Calculated properties

- cubic perovskite caesium cadmium fluoride, (001) in-plane biaxial strain of +2%: PBEsol density 5.521 g/cm³, mean distance to the nearest neighbour 2.422 Å, shortest distance from Cs to its first shell of neighbours 3.163 Å, longest distance from Cs to its first shell of neighbours 3.215 Å, strain normal to the (001) plane -1.305 % [observed: unstrained CsCdF3 (perovskite (cubic), Pm-3m): density = 5.639 g/cm³ (298 K, X-ray)]
- CuAu-ordered AlGaAs₂ (P-4m2, No. 115), uniaxially strained by -0.5% along [100]: LDA volume 22 Å³/atom